Simulation summary

Formula  Space group  Theory  Remark  Highest optical phonon frequency at Γ [cm-1]
TiNbMoPt  F-43m  SevenNet-l3i5 (machine-learned potential)  without LO-TO splitting  213